Simulation summary

## monoclinic In3Ag8 (space group C2/m), shear strain of +3.6% between the [100] and [010] directions
r2SCAN results
mean distance to the nearest neighbour: 2.885 Å
shortest distance from Ag to its first shell of neighbours: 2.875 Å
longest distance from Ag to its first shell of neighbours: 3.045 Å

## monoclinic CrMn2Te6 (space group C2/m), fixed V2CrTe6 cell
r2SCAN+rVV10 results
mean distance to the nearest neighbour: 2.686 Å
mean distance from the Mn site to its 6 nearest neighbours: 2.693 Å

## orthorhombic Sn2CoMg (space group Cmcm), fixed MgIrSn2 cell
r2SCAN results
mean distance to the nearest neighbour: 2.707 Å
mean distance from the Co site to its 9 nearest neighbours: 2.783 Å

## tetragonal SiGeO4 (space group I-4)
HSE06 results
remark: doubtful: two programs disagree under PBEsol
mean distance to the nearest neighbour: 1.636 Å

## orthorhombic Na2SeO4 (space group Cmcm), [010] axis strained by +1.5%, remaining dimensions unchanged
r2SCAN results
mean distance to the nearest neighbour: 1.844 Å
shortest distance from O to its first shell of neighbours: 1.645 Å
longest distance from O to its first shell of neighbours: 1.665 Å

## Sr2Pt4AgSb3 (space group P-4m2), -4.5% uniaxial strain along [001], other dimensions held
r2SCAN results
mean distance to the nearest neighbour: 2.746 Å
shortest distance from Pt to its first shell of neighbours: 2.519 Å
longest distance from Pt to its first shell of neighbours: 2.647 Å

## tetragonal Rh2Ir2ZrLa3 (space group P4mm), fixed Y3ZrIr2Rh2 cell
r2SCAN results
mean distance to the nearest neighbour: 2.879 Å
mean distance from the La site to its 14 nearest neighbours: 3.167 Å

## rhombohedral Hg3BeS2Se2 (space group R3m), fixed BeCd3S2Se2 cell
r2SCAN results
mean distance to the nearest neighbour: 2.412 Å
mean distance from the Hg site to its 4 nearest neighbours: 2.581 Å

## rhombohedral BiOF (space group R-3m), shear strain of +4.5% between the [1-100] and [0001] directions
HSE06+D3 results
mean distance to the nearest neighbour: 2.295 Å
shortest distance from F to its first shell of neighbours: 2.470 Å
longest distance from F to its first shell of neighbours: 3.071 Å

## HgInSb (space group C2/m), on the lattice of HgBiSb
PBEsol results
mean distance to the nearest neighbour: 3.018 Å
mean distance from the In site to its 6 nearest neighbours: 3.093 Å

## tetragonal RuGe2 (space group P4/mmm), fixed RuSi2 cell
r2SCAN results
mean distance to the nearest neighbour: 2.368 Å
mean distance from the Ge site to its 5 nearest neighbours: 2.460 Å

## ilmenite-type ZnGeO3 (space group R-3), +1.5% shear strain between [0001] and [1-100]
HSE06 results
mean distance to the nearest neighbour: 1.894 Å
shortest distance from O to its first shell of neighbours: 1.866 Å
longest distance from O to its first shell of neighbours: 2.010 Å